Simulation summary

| compound | system | method | remark | minimum removal energy over the sites sampled, any ligands coming from the surface [eV] |
|---|---|---|---|---|
| H-terminated Ge(100)-(2×1) (one H on each dimer atom) after adsorption of 18.8 O per nm² | removal of one surface atom as GeO(g), simulation cell with a 1.28 nm² cross-section parallel to the surface | rev-vdW-DF2//r²SCAN+rVV10 | not checked against measurements; a rebuilt layer, which a real surface needn't reach; an upper bound | 3.39 |
| initially bare Si0.5Ge0.5(100), with buckled dimers (p(2×2)), after adsorbing 9.8 O per nm² | removal of one surface atom as Ge(g), 1.23 nm² cell | HSE06//r²SCAN+rVV10 | not checked against measurements; a rebuilt layer, which a real surface needn't reach; an upper bound; one random arrangement of the alloy | 6.45 |
| GaN (10-10) surface, bare before adsorption, with 8.1 × 10¹⁴ H atoms/cm² adsorbed | removal of one surface atom as NH3(g), simulation cell with a 0.99 nm² cross-section parallel to the surface | rev-vdW-DF2//r²SCAN+rVV10 | not checked against measurements; an upper bound | 3.27 |
| CoSi2(111) (Si/Co/Si trilayer termination) + 16.4 O/nm² (adsorbed on the bare surface) | removal of one surface atom as CoO(g), simulation cell with a 1.10 nm² cross-section parallel to the surface | RPBE//r²SCAN+rVV10 | not checked against measurements; a rebuilt layer, which a real surface needn't reach; an upper bound; r2SCAN+rVV10's magnetism here may be an artefact; the slab may be too thin | 7.56 |
| initially bare tetragonal SrTiO3(001), SrO-ended, after replacing 5.0 O per nm² by 2 Br each | removal of one surface atom as TiBr4(g), 1.21 nm² cell | RPBE//r²SCAN+rVV10 | not checked against measurements; a rebuilt layer, which a real surface needn't reach; an upper bound | 4.22 |
| clean Al(100) surface after uptake of 6.3 S atoms/nm² | removal of one surface atom as Al(g), simulation cell with a 1.27 nm² cross-section parallel to the surface | RPBE//r²SCAN+rVV10 | not checked against measurements; a rebuilt layer, which a real surface needn't reach; an upper bound | 3.75 |